crystal; symmetry; theory; result
Ca2SnGeN4; I-4; PBEsol; ΔH_f -0.6 eV per atom
Mg4FeO5; Cm; r2SCAN+U; "mass density 4.08 g/cm³; E_compound − E_competing phases 11 meV per atom"
KAgSe; P63/mmc; HSE06; calculated bandgap 1.1 eV
HfTi36Si17N18; P-6m2; PBEsol; "elastic shear modulus 119 GPa; Young's modulus E 296 GPa"
CaPdSn2O6; Cmmm; HSE06; calculated bandgap 1.9 eV
Ta2ReCoAl2; C2/m; r2SCAN; "elastic shear modulus 113 GPa; Young's modulus E 288 GPa"
Ga3SbCl6; P21; r2SCAN+rVV10; volume 29 Å³/atom
K4Nb6O13; I4/mmm; r2SCAN; "mass density 4.79 g/cm³; E_compound − E_competing phases 45 meV per atom; cohesion energy 5.98 eV per atom; density of states at the Fermi energy 0.10 per eV per atom"